DFT results

Q: What does PET-OMat-S (machine-learned potential) give for Rb2FeSe2 (space group Ibam)?
A: The volume is 33.0 Å³ per atom.

Task: estimate the PBEsol result for GeSiO4 (space group P-421m) (-0.8% biaxial strain in the (100) plane) (remark: without LO-TO splitting).
Answer: top optical phonon 881 cm⁻¹

Q: What does HSEsol give for tetragonal FePt3 (space group I4/mmm, no. 139)?
A: The net moment is 1.18 μB per atom.
In the lab, FePt3 (disordered fcc, Fm-3m) shows a saturation moment per atom of 1 μB (disordered by cold working, low temperature).

Task: estimate the rev-vdW-DF2 result for Sr2Li2STeF2 (space group P4mm).
Answer: onset of strong absorption (10 per μm) 3.689 eV, reflectance at 589 nm 15.75 %, refractive index at 589 nm 2.316, extinction coefficient at 589 nm 0.000, refractive index at 193 nm 1.899 and extinction coefficient at 193 nm 1.739

Q: What does r2SCAN give for Pb3SnBeTe5 (space group R3m) (remark: doubtful: it includes the strain energy of another functional's geometry)?
A: The energy of formation is -0.27 eV per atom.

Q: What does rVV10 give for monoclinic C2H10N2OTe3W (space group P2_1/c, no. 14)?
A: The theoretical smallest direct gap is 1.202 eV.

Q: What does r2SCAN give for trigonal BaTiRuO6 (space group P-31m, no. 162) (at 4.5 GPa)?
A: The theoretical band gap is 0.00 eV.

Task: estimate the HSE06 result for hexagonal C3Si3N8 (space group P-6, no. 174).
Answer: theoretical band gap 3.88 eV

Task: estimate the r2SCAN result for tetragonal Pb2Cd3SeTe4 (space group I4mm, no. 107).
Answer: energy of formation -0.44 eV per atom

Q: What does LDA (VWN) give for orthorhombic Fe5Ni6Ge (space group Immm, no. 71)?
A: The net moment is 1.30 μB per atom.

Q: What does PET-MAD-S 1.6 (machine-learned potential) give for tetragonal BeCdGe2As4 (space group I-42m, no. 121)?
A: The volume is 22.5 Å³ per atom.

Task: estimate the r2SCAN result for tetragonal Zr4NbN4 (space group I4/m, no. 87) (on the lattice of Ti4NbN4).
Answer: elastic constant C33 1126 GPa, elastic constant C44 141.0 GPa, Poisson's ratio (Hill average) 0.314, longitudinal speed of sound in a polycrystal 9.425 km/s, transverse speed of sound in a polycrystal 4.910 km/s and elastic Debye temperature 743.3 K